First-principles data

With r2SCAN, we obtain for Hf₃ZrN (space group P-1, No. 2) a magnetization M of 0.00 μB/atom. With r2SCAN, we obtain for the (11-1) surface plane of Al₂Ge₂O₇ (space group C2/c, No. 15) an ionization potential of 8.10 eV. Calculations on skutterudite Sn₃Ir₂S₃ with G0W0 with spin-orbit coupling yield a computed E_g of 1.33 eV. With r2SCAN, we obtain for Pt2Ge3 (space group P-4c2) a V/N of 17.3 Å3/atom.